Calculations on Mo1 S4 V1 (Pm, no. 6) with SCAN+rVV10 yield an average volume per atom of 17.4 Å3/atom. With r2SCAN+D3(BJ)-ATM, we obtain for Ge1 Mg4 O8 Si1 (I-4, no. 82) a low-frequency dielectric constant of 9.3. With PBEsol, we obtain for Al1 As7 Ga3 In3 (R3m, no. 160) a C44 of 29.52 GPa, a νH of 0.274, a Vickers hardness (empirical model) of 4.988 GPa, a speed of sound (longitudinal, polycrystalline) of 4.498 km s⁻¹, a polycrystalline transverse sound velocity of 2.511 km s⁻¹ and a Debye temperature from elastic constants of 284.6 K. Calculations on Ba1 Y1 Zn4 (Immm, no. 71) with PBEsol yield a formation energy per atom of -0.21 eV atom⁻¹. With vdW-DF3-opt2, we obtain for Al1 Cu1 Sc2 (Amm2, no. 38) an average volume per atom of 18.6 Å3/atom. With r2SCAN, we obtain for Cd1 Hg1 Se4 Zn2 (Cm, no. 8) (under uniaxial strain of +2% in the [100] direction, other dimensions fixed) a theoretical Eg (direct) of 0.708 eV. Calculations on AgCuAsO4 (I-4) (+4.5% shear strain between [100] and [001]) with r2SCAN (remark: doubtful: two programs disagree under PBEsol) yield a d_min(O–first shell) of 1.698 Å. Calculations on Ca1 Se3 Sr2 (P-3m1, no. 164) with r2SCAN yield a theoretical density of 4.269 g/cc, an avg. NN distance rNN of 3.067 Å, a length of lattice vector a of 4.360 Å, a unit cell dimension c of 10.69 Å and a ⟨dNN⟩ (Se site, 6-fold coordination) of 3.084 Å. With HSE06, we obtain for CsTl2I3 (P-3m1) (on the lattice of CsK2I3) a theoretical Eg (direct) of 3.480 eV. With SevenNet-0 (machine-learned potential), we obtain for Ag1 Ga1 Mg2 S4 (I-42m, no. 121) a bulk modulus B of 54 GPa. Calculations on Al3 Re1 Rh2 (P4/mmm, no. 123) with PBEsol+SOC yield a mean density of states in a window of roughly ±0.4 eV centred on EF of 0.516 states/eV per atom. Calculations on Cd3Hg2Zn3S8 (P3m1) with LDA yield an average volume per atom of 22.4 Å3/atom. With SevenNet-l3i5 (machine-learned potential), we obtain for In3 Ir2 Sc3 (P-62m, no. 189) (remark: without LO-TO splitting) a maximum zone-center phonon frequency (no LO-TO splitting) of 211 cm⁻¹. With GFN1-xTB (tight binding), we obtain for B2 N1 P1 (R3m, no. 160) (under biaxial strain of +3% in the (10-10) plane) a strain-induced change in total energy of 25.93 meV per atom and an average in-plane stress (σxx + σyy)/2 (tensile > 0) of 14.80 GPa. Calculations on Ba1 Ga1 In1 Pd1 (R3m, no. 160) with WC yield a formation energy per atom of -0.58 eV atom⁻¹. Calculations on C3 Ta2 Ti4 (P3m1, no. 156) with vdW-DF3-opt1 (remark: doubtful: it includes the strain energy of another functional's geometry) yield a formation energy per atom of -0.66 eV atom⁻¹.